formula  case  theory  remark  result
free-standing (110) slab of polar orthorhombic (Pca21) Hf<sub>0.5</sub>Zr<sub>0.5</sub>O<sub>2</sub> with 8 cation layers  c-axis polarization, plane-by-plane Hf/Zr alternation, top and bottom each with 3 × (2 F in place of one O) per 37 Å² cell  r²SCAN+rVV10  not checked against measurements; it may have no barrier to the lower form; only metastable  bond length averaged over surface fluorine atoms attached to 1 cation 1.88 Å; mean Bader charge on surface fluorine atoms coordinated to 1 cation -0.65 e; average metal–fluorine bond distance for surface F bonded to 2 cations 2.14 Å; average q<sub>Bader</sub> of surface F bound to 2 cations -0.75 e; average metal–fluorine bond distance for surface F bonded to 3 cations 2.26 Å; average q<sub>Bader</sub> of surface F bound to 3 cations -0.77 e
free-standing (010) slab of monoclinic (P21/c) HfO<sub>2</sub> with 6 cation layers  2 × (O → 2 F) per face per cell, cell area 26 Å²  r²SCAN+rVV10  not checked against measurements  bond length averaged over surface fluorine atoms attached to 1 cation 1.89 Å; mean Bader charge on surface fluorine atoms coordinated to 1 cation -0.66 e; average metal–fluorine bond distance for surface F bonded to 2 cations 2.09 Å; average q<sub>Bader</sub> of surface F bound to 2 cations -0.72 e; average metal–oxygen bond distance for surface O bonded to 3 cations 2.08 Å; average q<sub>Bader</sub> of surface O bound to 3 cations -1.30 e
a free-standing (011) film of 8 cation layers cut from polar orthorhombic (Pca21) ZrO2  polar axis c, with 2 × (O replaced by 2 F) on each face per 38 Å² cell  r²SCAN+rVV10  not checked against measurements; it may have no barrier to the lower form; only metastable  mean bond length of F bound to 1 cation (at the polarization's positive face) 1.89 Å; mean Bader charge of F bound to 1 cation (at the polarization's positive face) -0.66 e; mean d(M–F_2c) at the P⁺ surface 2.16 Å; mean Bader partial charge on fluorine atoms bridging 2 cations at the face toward which the polarization points -0.79 e; mean d(M–F_3c) at the P⁺ surface 2.26 Å; mean Bader partial charge on fluorine atoms bridging 3 cations at the face toward which the polarization points -0.78 e